MACE-MPA-0 (machine-learned potential) predicts that the (110) surface of RhNiAl2 (space group P4/mmm) (4.1 Å film) has an E_surf of 1.72 J/m^2.